crystal, symmetry, case, method, remark, result
Mg5HfAu6, #12, -, DFT (r2SCAN), -, "near-Fermi-level density of states (DOS, window half-width ≈ 0.4 eV) 0.347 states/eV per atom"
V3Co13, #38, "Co(V)[0] center (next to 10 Co and 2 V), 32-site supercell", BEEF-vdW, doubtful, "near-Fermi-level density of states (DOS, window half-width ≈ 0.4 eV) 1.175 states/eV per atom; spin polarisation near the Fermi level -43.84 %; net μ_spin per cell 28.19 μB; maximum local spin moment 1.707 μB"